HSE gives rhombohedral ordered Ca0.5Sr0.5InCl3 (R3) a cell volume per atom of 33 Å³ per atom.